DFT results

PET-OMAD-S (machine-learned potential) run on HfTaNbC3 (Imm2), (010) surface, 6.7 Å film finished: surface formation energy = 1.75 J/m2
DFT-PBE run on β-PbF₂(111) surface, film thickness 3.5 Å finished: surface formation energy = 0.29 J/m2
DFT (LDA) run on AlSc₂N₃(001) surface (Cmcm), film thickness 6.5 Å finished: surface formation energy = 1.38 J/m2
DFT (r2SCAN) run on SnAlSrH(11-20) surface (P3m1), film thickness 8.9 Å finished: surface formation energy = 0.81 J/m2
DFT-PBE run on wurtzite CuCl(10-10) surface (P6₃mc), film thickness 6.6 Å finished: surface formation energy = 0.02 J/m2
MACE-MPA-0 (machine-learned potential) run on ZnMgO₂(010) surface (Cm), film thickness 4.9 Å finished: surface formation energy = 1.18 J/m2
rigid-ion Morse (force field) run on anatase-type ZrO₂(110) surface, film thickness 4.2 Å finished: surface formation energy = 2.71 J/m2 [experiment: ZrO2 (amorphous): mean surface energy 0.7 J/m² (surface enthalpy, derived from experimental data)]
EAM (force field) run on fcc Cu(001) surface, film thickness 19.6 Å finished: surface formation energy = 1.29 J/m2 [experiment: Cu (Fm-3m): mean surface energy 1.67 J/m² (near melting point)]
DFT-PBEsol run on Sb₄Se₃Te₃(110) surface (P-1), film thickness 14.0 Å finished: surface formation energy = 0.32 J/m2
DFT-PBEsol run on HfSiO₄(010) surface (Cmmm), film thickness 6.5 Å finished: surface formation energy = 1.05 J/m2
DFT-PBE run on SnSiO₄(010) surface (Cmmm), film thickness 6.4 Å (remark: doubtful: it includes the strain energy of another functional's geometry) finished: surface formation energy = 0.85 J/m2
PET-OMAD-S (machine-learned potential) run on MgZn3S3Se (R3m), (11-20) surface, 3.9 Å film finished: surface formation energy = 0.39 J/m2
DFT (LDA) run on NiCoSi₂(010) surface (Pmc2₁), film thickness 11.7 Å (remark: doubtful: it includes the strain energy of another functional's geometry) finished: surface formation energy = 3.40 J/m2
DFT (r2SCAN) run on TiGe₂O₆(001) surface (C2), film thickness 5.8 Å (remark: doubtful: it includes the strain energy of another functional's geometry) finished: surface formation energy = 1.58 J/m2
DFT (r2SCAN) run on InGaTe2 (R-3m), (11-20) surface, 8.5 Å film (remark: doubtful: it includes the strain energy of another functional's geometry) finished: surface formation energy = 0.17 J/m2
DFT-PBEsol run on Ga3AlAs4 (P3m1), (11-20) surface, 10.0 Å film finished: surface formation energy = 0.64 J/m2
PBE+D4 run on GaAlAsBi(11-20) surface (R3m), film thickness 12.6 Å (remark: doubtful: it includes the strain energy of another functional's geometry) finished: surface formation energy = 0.54 J/m2
DFT (LDA) run on Al₂Sc₃N₅(010) surface (Immm), film thickness 8.9 Å (remark: doubtful: it includes the strain energy of another functional's geometry) finished: surface formation energy = 1.39 J/m2
DFT (r2SCAN) run on Co₂C(100) surface (Pnnm), film thickness 8.6 Å (remark: doubtful: it includes the strain energy of another functional's geometry) finished: surface formation energy = 2.25 J/m2
SevenNet-l3i5 (machine-learned potential) run on HgCdS₂(11-20) surface (P3m1), film thickness 4.2 Å finished: surface formation energy = 0.17 J/m2
DFT-PBEsol run on FeNiB2 (Amm2), (010) surface, 5.7 Å film finished: surface formation energy = 3.30 J/m2
DFT-PBE run on InGaAlAs3 (P3m1), (11-20) surface, 6.2 Å film finished: surface formation energy = 0.56 J/m2
RPBE run on CuCo(10-10) surface (P6₃/mmc), film thickness 4.3 Å (remark: doubtful: it includes the strain energy of another functional's geometry) finished: surface formation energy = 1.99 J/m2
WC run on Ni₂BaAsP(100) surface (I4mm), film thickness 7.9 Å (remark: doubtful: it includes the strain energy of another functional's geometry) finished: surface formation energy = 0.85 J/m2